compound	symmetry	case	theory	remark	result
Si2H6/NiAl(110), clean surface	-	molecular adsorption, coverage 1.08 nm⁻²	r²SCAN+rVV10	partly dissociated, with a bond stretched by over 18%	adsorption-induced deformation energy of the surface 0.70 eV; adsorbate strain energy (distortion/interaction analysis) 3.19 eV; interaction energy of the strained adsorbate and surface in the distortion/interaction analysis -6.19 eV; nonlocal dispersion contribution to the adsorption energy -0.40 eV
gaseous InMe(Me-amd)⁻	-	anion of: (N,N'-dimethylacetamidinato)(methyl)indium	ωB97M-V//ωB97X-D3(BJ)	-	ground-state 2S + 1 value 1
bare Ru(0001) surface	-	reaction [CH3O3S]* + Hf(NMe2)4 → NMe2* + [CH3O3S]Hf(NMe2)3* (Hf(NMe2)4 = tetrakis(dimethylamido)hafnium) at a full inhibitor layer of methanesulfonic acid (bound by MeSO3H → CH3SO3* + ½ H2; 5.7 per nm²), less one molecule per cell,, at a gas pressure of 10 Pa, in a 1.57 nm² simulation cell	transition-state theory on optB88-vdW//r²SCAN+rVV10	not checked against measurements; a chelated product may be lower; with estimated vibrations	log10 of the site-normalised net rate (s⁻¹) at 150 °C, parallel reactions not considered -13.6; log10 of the site-normalised net rate (s⁻¹) at 250 °C, parallel reactions not considered -12.0; log10 of the site-normalised net rate (s⁻¹) at 350 °C, parallel reactions not considered -11.1
interstitial Cl in amorphous In-Zn oxide (In:Zn = 1:3)	-	at a site where it rests at charge -1 as a chloride ion, with Cl bonded to Zn at 2.40 Å, Zn at 2.40 Å, Zn at 2.41 Å, Zn at 2.61 Å, Fermi level at the conduction band minimum, against ½Cl2	hybrid DFT (HSE06)	a learned potential made the glass; not checked against measurements; one site in one model	charged-state formation energy (q = -1) -0.18 eV
gas-phase reaction Hf(CH3)2Cp2 + Si(OH)(OSiH3)3 → Hf(OSi(OSiH3)3)(CH3)Cp2 + CH4	-	second reactant: a molecular model of a lone silanol; surface modeled: silica	ωB97X-D3(BJ)	-	internuclear separation of the reacting Hf–C bond in the first reactant 2.25 Å; MBO of the reacting Hf–C bond in reactant 1 1.07; net charge on the Hf atom in reactant 1 by Hirshfeld partitioning 0.53 e; length of the hydrogen–oxygen bond that reacts in the second reactant 0.96 Å; Mayer bond order of the reacting H-O bond in the second reactant 0.93
amorphous InGaZnO4 cooled from the melt at 270 K/ps	-	Zn atom (bonded to 5 O; to 4 O without the defect; 2.56 Å from the defect) at interstitial H (charge +1; as a hydroxyl; nearest metals Zn at 2.2 Å, Ga at 2.4 Å, Zn at 2.6 Å, Zn at 2.7 Å and In at 2.7 Å)	DFT (r2SCAN)	such values missed their lab check; a learned potential made the glass	⁶⁷Zn quadrupole coupling C_Q (eQV_zz/h) 11.8 MHz; electric-field-gradient (EFG) asymmetry η 0.44
pristine Pt(111)	-	surface Pt atom (bonded to 9 Pt, and to C of the adsorbate; 0.1 Å above the adsorbate-free surface's top heavy atom) beside the adsorbed product of the step RuCp2 → C10H9Ru* + H* (RuCp2 dissociates at a C-H bond of a ring), adsorbed at a surface density of 0.94 × 10¹⁴ per cm²	r²SCAN+rVV10	the program warned about the relaxation's electronic state; the product may have lower forms	shortest Pt-Pt bond distance 2.77 Å; longest Pt–Pt bond length 2.88 Å; Pt(surface)-C(adsorbate) bond distance 1.95 Å
adsorbed CH3C(CH2)OH on Mo(110)	-	-	RPBE//rev-vdW-DF2	the same calculation in rev-vdW-DF2 missed its lab check on binding energies	free energy of adsorption with harmonic vibrational contributions at 200 °C and 10 Pa 0.63 eV; free energy of adsorption with harmonic vibrational contributions at 300 °C and 10 Pa 0.91 eV; free energy of adsorption with harmonic vibrational contributions at 400 °C and 10 Pa 1.19 eV
Ge dangling bond backed by two Si and one Ge near the interface of SiO2 on relaxed Si0.5Ge0.5(001)	-	0.9 Å into the Si0.5Ge0.5 from interface 1, total charge 0, reaction: Ge• + HF → Ge-F + H	RPBE + transition-state theory with a kT/h prefactor	one path at one site in one model; the released atom ends up bonded, not free; the products have a lower arrangement; not checked against measurements	log10(k_rev/s⁻¹) with zero-point energy correction at 125 °C 3.7; log10(k_rev/s⁻¹) with zero-point energy correction at 400 °C 7.7
aminated monoclinic-phase HfO2(001) whose surface holds 3.8 bridging NH2 and 3.8 bridging OH per nm²	-	etch step *Hf + *OH + HCl(g) + H2O(g) → *Hf-Cl + H2O(g) + H2O(g) (HCl turning OH into H2O, with H2O as the proton's relay), 1.06 nm² slab cell	HSE06-D3(BJ)//r²SCAN+rVV10	not checked against measurements; a barrierless path may exist; the surface is metastable, as it has a lower form	Ea from the adsorbed state 0.05 eV; transition-state energy relative to the separated reactants -0.77 eV
an O vacancy holding one H in amorphous In-Ga-Zn oxide (In:Ga:Zn = 2:1:3)	-	mean over sites	HSE06 (relaxed in HSE06) + transition-state theory with r²SCAN prefactors	a learned potential made the glass; not checked against measurements; in r2SCAN it would probably ionise first at some sites	log10(k/s⁻¹) of the lowest-barrier metal-to-metal H hop at 100 °C, q = +1 -10.3; log10(k/s⁻¹) of the lowest-barrier metal-to-metal H hop at 250 °C, q = +1 -3.6; log10(k/s⁻¹) of the lowest-barrier metal-to-metal H hop at 400 °C, q = +1 0.2
a free-standing (11-20) film of 10 cation layers cut from wurtzite (P63mc) GaN	-	with 3 H2O taken up on each face per 29 Å² cell	r²SCAN+rVV10	not checked against measurements	polar displacement in the middle of the film as a fraction of the bulk value, along the bulk displacement direction 100 %; magnitude of the in-plane relative cation–anion displacement in the middle of the slab 0.641 Å; unsigned cation–anion polar displacement along the film normal at mid-thickness 0.000 Å
non-crystalline In–Ga–Zn oxide with [In]:[Ga]:[Zn] = 2:3:1	-	O atom (bonded to 3 Ga and 1 Zn; 3.24 Å from the defect) at interstitial H (charge +1; as a hydroxyl; nearest metals Ga at 2.4 Å, In at 2.4 Å, Zn at 2.5 Å, Ga at 2.6 Å and Ga at 2.9 Å)	DFT (r2SCAN)	not checked against measurements; a learned potential made the glass; without the cell's charged background, about 0.2 eV higher per unit of positive charge; with the core hole its sign may differ	initial-state chemical shift of the O 1s binding energy from its mean in the defect-free film 0.52 eV; O 1s binding energy shift in the initial-state approximation, relative to the same atom without the defect 0.13 eV
gas-phase dissociation TiCl(NMe2)⁺ → TiCl + NMe2⁺	-	-	ωB97M-V//ωB97X-D3(BJ)	not checked against measurements; unsure, as CCSD(T) disagrees; a ground state's spin is unsure; the ion is taken intact, though it has a lower isomer	fragmentation energy at 0 K 5.62 eV
model SiOCH: methylated a-SiO2, 2.8 Si-CH3 nm⁻², 1.4 OH nm⁻²	-	reaction O-H* + Ru(tmm)(CO)3 → O-Ru(CO)3(tmm·H)* (Ru(tmm)(CO)3 = tricarbonyl(trimethylenemethane)ruthenium) at a full inhibitor layer of butyltrihydroxysilane (bound by Si(nBu)(OH)3 → SiC4H11O3* + H*; 2.8 per nm²), less one molecule per cell,, at a gas pressure of 10 Pa, in a 1.45 nm² simulation cell	transition-state theory on rev-vdW-DF2//r²SCAN+rVV10	not checked against measurements; a higher saddle may lie on the way; a surface atom is drawn up, over an unknown barrier; an unconfirmed saddle; one patch of a glass that a learned potential made; the product can fall back, so it assumes a further step that takes 1 s; the slab may have a lower form; with estimated vibrations	log10 of the site-normalised net rate (s⁻¹) at 150 °C, parallel reactions not considered -14.2; log10 of the site-normalised net rate (s⁻¹) at 250 °C, parallel reactions not considered -13.4; log10 of the site-normalised net rate (s⁻¹) at 350 °C, parallel reactions not considered -13.4
vitreous TiO2	-	one H2O molecule, most favorable site in one cell, center to nearest glass atom 2.39 Å before insertion, shortest contact after insertion 1.56 Å for H–O	r²SCAN on r²SCAN+rVV10 geometries	not checked against measurements; a learned potential made the glass; for the intact gas, which may also react with the glass	binding energy of the dissolved species in the host (free gas as zero, negative if bound) -0.51 eV
reaction TiCpCl3* → TiCpCl2* + Cl* on Al-terminated γ-TiAl(110)	-	-	harmonic transition-state theory on RPBE//rev-vdW-DF2	may include the slab's own magnetism; only an estimate, as no saddle converged	decadic logarithm of the forward rate coefficient in s⁻¹ at 200 °C 7.7; decadic logarithm of the forward rate coefficient in s⁻¹ at 300 °C 8.4; decadic logarithm of the forward rate coefficient in s⁻¹ at 400 °C 8.9; lg(k_rev/s⁻¹) at 300 °C, site-normalised, unit coverages 6.1; log10 of the reactive sticking probability at 300 °C -6.9
third intermediate in the aqueous cleavage of the Si-N bond of Si(NH2)F2-NHSiH3 (a cluster model of silicon nitride) by water (helped by H3PO4)	-	3 further explicit waters, etchant at 1 mol/L, associative path; at this point: adduct	B3LYP-D4/C-PCM	-	internuclear distance of the scissile Si–N bond to the leaving group 1.929 Å
wurtzite-phase Al0.67Sc0.33N(0001) layer between two aluminum (111) contacts held at the same potential	-	10-cation-layer monodomain film, zigzag-chain ordering of the minority cation, abrupt interfaces, face-centered cubic aluminum strained to match	LDA on r²SCAN+rVV10 geometries	the same calculation in r2SCAN+rVV10 missed its lab check; an electrode reconstructed; includes any change in the interface's bonding	change in electron barrier height on polarisation reversal (pointing away from the electrode minus towards it) -0.12 eV
gaseous SnO(OH)2⁻	-	doublet, anion of: dihydroxooxotin	ωB97X-D3(BJ)	-	min ρ_spin(OH ligand, Hirshfeld) 0.05; maximum Hirshfeld spin population (α − β) of one coordinated OH group 0.08
amorphous SiCN:H with a hydrogen content of 39 at.% (simulation cell Si36N22C28H54)	-	one NH3 molecule, at rest in the lowest-energy site of one cell, centered 0.33 Å from the nearest atom of the pristine glass, shortest contact N–Si 1.80 Å	r²SCAN+rVV10	the glass is a bond-switching model; bonds of the glass change	highest harmonic frequency of the guest (host atoms fixed) 3500 1/cm; 2nd highest harmonic normal-mode frequency of the gas species with the glass network fixed 2960 1/cm; 3rd highest guest harmonic frequency in the frozen-host approximation 2580 1/cm; harmonic wavenumber ν̃ of the 4th highest guest mode in a rigid glass matrix 1630 1/cm; harmonic wavenumber ν̃ of the 5th highest guest mode in a rigid glass matrix 1510 1/cm; harmonic wavenumber ν̃ of the 6th highest guest mode in a rigid glass matrix 1370 1/cm
gas-phase dissociative ionization e⁻ + InCl2(OMe) → InCl(OMe)⁺ + Cl + 2 e⁻	-	-	B2GP-PLYP-D3(BJ)//ωB97X-D3(BJ)	not checked against measurements	thermodynamic threshold energy at 0 K 11.39 eV
wurtzite-type GaN with lanthanum substituted on 8.33% of the cation sites	-	single-domain (0001) epitaxial film, -3% biaxial strain, alloy modeled by one Ga44La4N48 SQS	r²SCAN+rVV10	-	clamped-ion contribution to the piezoelectric constant e33 -1.05 C m⁻²; internal-relaxation part of the piezoelectric stress coefficient e33 1.57 C m⁻²; clamped-ion elastic stiffness C33 455 GPa
Pca2_1 Hf0.5Zr0.5O2 (101) slab in vacuum (8 cation layers)	-	1×2 slab, polar along c, layer-by-layer Hf/Zr ordering, each 74 Å² cell carrying 1 added OH⁻ on its positive face and as many H⁺ on its negative face	one-shot HSE06 on r²SCAN+rVV10 orbitals and geometries	not checked against measurements; sensitive to the arrangement of H	ionization potential change ΔI compared with the bare slab (bulk valence band top to vacuum level, both faces averaged) -0.13 eV
elemental silicon	Fd-3m, #227	under isotropic tensile stress	DFT (r2SCAN)	-	hydrostatic stress σh (tension positive) at 0.8% average linear strain 2.22 GPa; hydrostatic stress σh (tension positive) at 2% average linear strain 5.10 GPa; hydrostatic stress σh (tension positive) at 4% average linear strain 8.89 GPa; hydrostatic stress σh (tension positive) at 6% average linear strain 11.6 GPa; hydrostatic stress σh (tension positive) at 8% average linear strain 13.5 GPa; hydrostatic stress σh (tension positive) at 10% average linear strain 14.7 GPa
dissociation of adsorbed SiH2N(CH3)2 into SiHN(CH3)2* and H* on Si-terminated NiSi2(111)	-	-	rev-vdW-DF2	not checked against measurements	ΔrE for separately adsorbed species -0.11 eV
the gas-phase dissociative electron attachment e⁻ + MoCp(NH2)2 → MoCp(NH2) + NH2⁻	-	-	B2GP-PLYP-D3(BJ)//ωB97X-D3(BJ)	not checked against measurements; a ground state's spin is unsure	thermodynamic threshold energy at 0 K 2.45 eV
Ir	Fm-3m	(3 -1 1) surface, unreconstructed, vicinal to (100)	DFT-PBEsol	not checked against measurements	surface energy per unit area 3.33 J/m²
a shorted capacitor of polar (Pca21) Hf0.5Zr0.5O2 (001) between W(110) electrodes	-	8 cation planes thick, ordered alloy, bcc W strained to fit the film, abrupt single-domain model, polarization counted from cubic fluorite, with Y in place of all the outermost cations and 1/2 O removed for each outermost cation at its top interface, polarized away from the top interface, planes counted from the interface that the polarization points away from	r²SCAN+rVV10	not checked against measurements	PDOS of cation plane 1 at the Fermi level 0.085 per eV per cation; PDOS of cation plane 2 at the Fermi level 0.0024 per eV per cation; PDOS of cation plane 3 at the Fermi level 0.00018 per eV per cation; PDOS of cation plane 4 at the Fermi level 1.4e-05 per eV per cation; PDOS of cation plane 5 at the Fermi level 4.9e-05 per eV per cation; PDOS of cation plane 6 at the Fermi level 0.00065 per eV per cation
3C-carborundum	F-43m, #216	Ge(C), q = +2, S = 2/2, without phonon–carrier scattering, n_def = 1×10²⁰ cm⁻³	HSE06 (partly with r²SCAN force constants) + T-matrix and Boltzmann transport	the same calculation in r2SCAN missed its lab check on dopants that give free carriers; the defect's scattering is probably a little low; leaves out scattering by the defect's spin or reorientation; may not be converged in the phonon mesh; rough, as its electronic state depends on the k-points	relative decrease in lattice thermal conductivity κL at room temperature 65 %; additional thermal resistivity at room temperature 3.4 m K/kW
gas-phase ion-pair formation e⁻ + ZnCl2(NMe3) → ZnCl2⁻ + NMe3⁺ + e⁻	-	-	B2GP-PLYP-D3(BJ)//ωB97X-D3(BJ)	not checked against measurements	thermodynamic threshold energy at 0 K 7.75 eV
non-crystalline In–Ga–Zn oxide with [In]:[Ga]:[Zn] = 3:1:2	-	O atom (bonded to 2 In and 1 Ga; 3.07 Å from the defect) at an O vacancy holding one H (charge +1; as H on metal; the missing O was bonded to 1 In, 1 Ga and 2 Zn; nearest metals Ga at 1.7 Å, In at 2.2 Å, Zn at 2.9 Å, Zn at 3.0 Å and Zn at 3.0 Å)	DFT (r2SCAN)	such values missed their lab check; a learned potential made the glass; includes a lasting rearrangement of the glass	¹⁷O quadrupole coupling C_Q (eQV_zz/h) 4.35 MHz; electric-field-gradient (EFG) asymmetry η 0.52